DFT results

Q: What does GGA-PBEsol give for a neutral missing Al atom (v_Al) (next to 1 P and 3 Sb) in Al4GaPSb4 [No. 8] (30-atom supercell)?
A: The mean outward NN displacement Δr around the defect is -0.315 Å and the maximum displacement of a host atom from its unrelaxed position is 0.417 Å.

Q: What does HSE give for a neutral N interstitial defect (N_i) in ordered Ta0.125Nb0.875 [No. 139] (32-atom supercell)?
A: The N(E) within ~0.4 eV of E_F is 1.033 states/eV per atom.

Q: What does HSE give for the (110) surface of HfAgCuIn [F-43m] (9.2 Å film)?
A: The calculated band gap E_g is 0.0 eV.

Task: estimate the r²SCAN+D4 result for the (010) surface of Mg2Cd2STe3 [Cm] (4.4 Å film).
Answer: calculated band gap E_g 2.9 eV

Q: What does PET-OMat-S (machine-learned potential) give for the CuLa2NiO6 (11-20) surface [No. 148] (8.2 Å thin film)?
A: The surface formation energy is 0.8 J/m².

In the lab, undoped AlN (wurtzite, P63mc) shows a band gap of 6.2 eV (298 K).
Task: estimate the r²SCAN result for Cl substituting for N in wurtzite AlN [P63mc] (1 in 36).
Answer: calculated widest DOS gap near the Fermi level E_F 4.428 eV and calculated ε(lowest unoccupied) − ε(highest occupied) 0.017 eV

Q: What does HSE give for the Ag2InMg8 (010) surface [No. 44] (21.3 Å thin film)?
A: The calculated band gap E_g is 0.0 eV.

Q: What does r²SCAN+D3(BJ) give for Al3B2P5 [No. 44] (remark: doubtful: it includes the strain energy of another functional's geometry)?
A: The enthalpy of formation is -0.4 eV atom⁻¹.

Q: What does r²SCAN+D4 give for the hexagonal lanthanum bromide (0001) surface (20.0 Å thin film)?
A: The surface formation energy is 0.4 J/m².

Task: estimate the GAM result for a Mn-for-Cu substitution (Mn_Cu) (4-fold site) in α-copper(II) orthovanadate (on 1 of 6 sublattice sites) (remark: doubtful: it includes the strain energy of another functional's geometry).
Answer: substitution energy E_sub -3.1 eV

Task: estimate the GGA-PBEsol result for the Co2Sc3Zn (101) surface [No. 123] (8.9 Å thin film).
Answer: N(E) within ~0.2 eV of E_F 0.970 states/eV per atom

Task: estimate the GGA-PBEsol result for a neutral Al-on-Co antisite (site 3 of 3) in IrCo3Al4 [P4/mmm] (32-atom cell).
Answer: mean outward NN displacement Δr around the defect 0.100 Å and maximum displacement of a host atom from its unrelaxed position 0.102 Å

Task: estimate the r²SCAN+SOC result for a neutral H interstitial defect (H_i) in Ge4PdRh3Sr2 [No. 115] (30-atom supercell).
Answer: N(E) within ~0.4 eV of E_F 0.560 states/eV per atom

Q: What does r²SCAN+D3(BJ) give for Cu2ScZn10 [No. 2]?
A: The N(E) within ~0.4 eV of E_F is 0.333 states/eV per atom.

Q: What does LDA give for the AuCa2Ga (110) surface [No. 123] (5.0 Å thin film)?
A: The calculated band gap E_g is 0.0 eV.

Task: estimate the BEEF-vdW result for Rh substituting for Sn in ilmenite CdSnO3 [R-3] (1 in 8) (remark: doubtful: it includes the strain energy of another functional's geometry).
Answer: substitution energy E_sub 3.4 eV